First-principles data

LAK on r²SCAN geometries gives a Zn atom (bonded to 5 O at 1.94 to 2.29 Å) in amorphous InGaZnO4 of low density (5.53 g/cm³) (defect-free, quenched sample 1) (remark: such values missed their lab check; a learned potential made the glass; the sign means little, as η is near 1) a C_Q(⁶⁷Zn) of 15.3 MHz.